DFT (LDA) gives ordered Mg₀.₅Cd₀.₅PbP₂ (space group I-4) a theoretical minimum direct energy gap of 0.191 eV.

DFT (r2SCAN) gives AgAlS2 (space group R-3m) (-3.6% uniaxial strain along [1-100]) a ΔE vs. the undeformed cell of 7.944 meV atom⁻¹ and a σ_uniaxial (tensile > 0) of -3.439 GPa.

hybrid DFT (HSE06) predicts that ScCuIn (space group F-43m) (on the lattice of ScZnIn) has a density of states within about 0.2 eV of the Fermi energy of 0.868 states/eV per atom and a Fermi velocity averaged over the Fermi surface of 3.629 10⁵ m/s.

r2SCAN+SOC gives ordered Rb₃TeSe₀.₅S₀.₅ (space group P3) a formation enthalpy of -1.2 eV/atom.